| Crystal | Symmetry | Case | Theory | Calculated band gap [eV] |
|---|---|---|---|---|
| triclinic C$_{6}$Al$_{2}$Cl$_{10}$N$_{2}$S$_{4}$ | P$\bar{1}$ | - | LDA | 0.81 |
| PbMgSSe | R3m | at 6 GPa | HSE | 0.18 |